HSE06 on r2SCAN geometries gives an In atom (with a share of the trapped electrons; neighbours O at 2.13, 2.15 and 2.16 Å; nearest metal Zn at 2.51 Å; 2.85 Å from the defect) at interstitial H (charge -1; as a hydroxyl; nearest metals Ga at 2.4 Å, In at 2.5 Å, Zn at 2.7 Å, In at 2.9 Å and In at 3.0 Å) in low-density amorphous structure of InGaZnO4 at 4.75 grams per cubic centimetre (remark: such values missed their lab check, which had only other elements; a learned potential made the glass; metals trap two of the electrons, and in HSE06 such forms are almost never as stable as charge +1; the sign means little, as η is near 1) a ¹¹⁵In C_Q of 366 MHz and an asymmetry ηQ of the quadrupole coupling tensor of 0.90.